DFT results

| Crystal | Space group | Case | Method | Remark | log₁₀ solubility of H (H/host atomic ratio) at 100 °C | log₁₀ solubility of H (H/host atomic ratio) at 400 °C | log₁₀ solubility of H (H/host atomic ratio) at 800 °C |
|---|---|---|---|---|---|---|---|
| Co | P6$_{3}$/mmc | H bound to a monovacancy, ferromagnetic, vacancies in equilibrium, under 1 bar of H2, if no compound forms | PBEsol on rescaled RPBE geometries | not checked against measurements | -26.0 | -15.5 | -10.6 |
| RuAl | Pm-3m | interstitial H, under 1 bar of H2, if no compound forms | RPBE on rescaled r²SCAN geometries | not checked against measurements | -10.3 | -7.0 | -5.5 |